Calculated properties

Ti2NbN3 (P-3m1) (-0.5% biaxial strain in the (0001) plane) was studied in PBE, where its out-of-plane strain normal to (0001) equals 0.431 %. hexagonal WS$_2$ (P6$_3$/mmc, No. 194) (+1.2% (0001) biaxial strain) was studied in PBE+D3(BJ), where its out-of-plane strain normal to (0001) equals -0.389 %. Within PBEsol, hexagonal MgBi (P-6m2, No. 187) (-2% (0001) biaxial strain) is found to have an out-of-plane strain normal to (0001) of 2.069 %. Within LDA, Hf2ZrTi2N5 (R3m) (+0.75% biaxial strain in the (0001) plane) is found to have an out-of-plane strain normal to (0001) of -0.606 %.